Task: estimate the r²SCAN+rVV10 result for Sn2Te3 (R-3m, rhombohedral).
Answer: formation energy -0.23 eV/atom